Within PET-MAD-S 1.6+D3(BJ) (machine-learned potential), a 2D slab of monoclinic SnPtS₂Se₂ (space group Cm) (2-layer stack) is found to have a cleavage energy of 0.36 J/m2.